First-principles data

With LAK on r2SCAN geometries, we obtain for an O atom (bonded to 3 In and 1 Zn at 1.89 to 2.27 Å) in a-InGaZnO4 (defect-free, melt-quenched sample 8) (remark: such values missed their lab check; a learned potential made the glass) an oxygen-17 quadrupolar coupling C_Q of 2.03 MHz.